First-principles data

compound	symmetry	case	method	remark	effective mass of electrons [m₀]
tin(IV) oxide	-	2D form, ΔL/L0 = +2% along the in-plane direction orthogonal to a shortest lattice vector, other dimensions clamped	rSCAN	-	0.34
In3Se2S	Cm	+1% biaxial strain in the (100) plane	PBE+D3(BJ)	-	0.09
Sb2Se2Te	-	2D form, biaxial in-plane strain ε = +2.25%	DFT-PBEsol	-	0.10
LiLaTi2O6	I-42m, tetragonal	under an applied pressure of 3 GPa	DFT-PBEsol	doubtful	0.71
Ba2TiSnO6	P4/mmm	-	DFT (r2SCAN)	doubtful	0.74
2H-YCuO2	P63/mmc	-	DFT-PBEsol	-	0.72
PbTiO4	Cmmm, orthorhombic	-	DFT-PBEsol	-	0.29
Cs2PbZnBr6	Pmm2, orthorhombic	-	DFT (r2SCAN)	-	0.30
InAl3P2As2	R3m, rhombohedral	under an applied pressure of 4 GPa	DFT (r2SCAN)	-	0.33
Ge3Si11	R3m, rhombohedral	-	revTPSS	doubtful: the gap is so narrow that the bands may be inverted	0.27
BaSrZr2O6	R3m	+2.25% biaxial strain in the (0001) plane	DFT-PBEsol	-	0.54
HfTiSi2O8	I-4m2	+1.2% biaxial strain in the (001) plane	DFT-PBE	doubtful	3.73
Pb3HfZr2O9	Cmmm, orthorhombic	-	DFT-PBEsol	doubtful	0.29
Na2TiMoO6	Pmm2, orthorhombic	-	DFT-PBE	doubtful	0.68
In2Y3Al3N8	Pm, monoclinic	-	DFT-PBEsol	-	0.21
alpha-caesium lead chloride	-	-	SCAN	-	0.27